[r2SCAN] Sr-Sn compound SrSn3 (R-3m): average formation energy E_f for a vacancy set = 0.55 eV
[r2SCAN] La-In compound LaIn4 (Imma): average formation energy E_f for a vacancy set = 0.67 eV
[r2SCAN+rVV10] CsCl-type FeCo: average formation energy E_f for a vacancy set = 2.11 eV
[PBEsol] Y12Cu5Sb (yttrium copper antimonide) (Immm): average formation energy E_f for a vacancy set = 1.36 eV